## Rh2TeBr4Cl [P-1]
r2SCAN+D4 results
crystallographic density Dx: 5.67 g/cm^3
energy relative to competing phases: 5 meV per atom